Within scattering in proportion to the density of states in r2SCAN with spin-orbit coupling, tantalum platinum germanide (Ta₄Pt₅Ge₅) [I-4] (temperature: 900, doping: 20) is found to have a S (n-type, 10²⁰ cm⁻³, 900 K, τ ∝ 1/DOS) of -195 μV/K and a thermoelectric power for 10²⁰ holes/cm³ at 900 K in the DOS scattering model of 357 μV/K.